Calculations on PH3 adsorbed on fluorinated wurtzite ZnO(10-10), with 11.9 F per nm² (coverage 0.75 per nm², intact) with r2SCAN+rVV10 (remark: the surface is metastable, as it has a lower form; a bond of the surface opens) yield a shortest adsorbate–surface P–Zn distance of 2.35 Å and a largest Δr(P–H) upon adsorption of -0.016 Å.